Br₂CaClNa (space group Cmcm, no. 63) by r2SCAN+D4 -> computed widest gap near the Fermi level 5.033 eV, computed gap between filled and empty levels 5.033 eV